Computed values

Cu3Si (No. 194), (0001) facet, 10.2 Å film; r2SCAN+D4; density of states within about 0.2 eV of the Fermi level: 0.357 states/eV per atom
PbZr2C MAX phase, (11-20) facet, 5.1 Å film; DFT-r2SCAN (remark: doubtful); density of states within about 0.2 eV of the Fermi level: 0.584 states/eV per atom
NbTa6 (No. 12), (100) facet, 15.4 Å film; BEEF-vdW; density of states within about 0.2 eV of the Fermi level: 1.294 states/eV per atom
GaNi7P2 (No. 139), (100) facet, 3.6 Å film; DFT-HSE06; density of states within about 0.2 eV of the Fermi level: 0.348 states/eV per atom
NbZrHf2N4 (No. 187), (11-20) facet, 4.6 Å film; DFT-r2SCAN; density of states within about 0.2 eV of the Fermi level: 0.651 states/eV per atom
Zn2Ir2B (No. 127); DFT (LDA); density of states within about 0.2 eV of the Fermi level: 0.384 states/eV per atom
NiIrSi (No. 216); v2-sregTM; density of states within about 0.2 eV of the Fermi level: 0.409 states/eV per atom; mean Fermi velocity: 7.070 10⁵ m/s
NbRb2Cl6 (No. 225), (111) facet, 11.5 Å film; WC; density of states within about 0.2 eV of the Fermi level: 1.226 states/eV per atom